{"compound": "RbAsS₆", "space_group": "Pc, no. 7", "system": "spin-unpolarized", "method": "r2SCAN+rVV10", "density [g/cm³]": 2.64, "cohesive energy [eV/atom]": 3.15}
{"compound": "KNb2W13Bi2", "space_group": "P4/nmm", "system": "no spin", "method": "r2SCAN+rVV10", "density [g/cm³]": 13.78, "cohesive energy [eV/atom]": 7.14, "states at Fermi level [per eV per atom]": 0.616}
{"compound": "LiY₇Ni₇TiF₄₀", "space_group": "P1, no. 1", "method": "r2SCAN+U", "density [g/cm³]": 3.94, "energy above competing phases [meV/atom]": 88}
{"compound": "RbCuSe", "space_group": "Cmcm", "method": "r2SCAN+rVV10", "density [g/cm³]": 3.97, "energy above competing phases [meV/atom]": -6, "cohesive energy [eV/atom]": 3.35}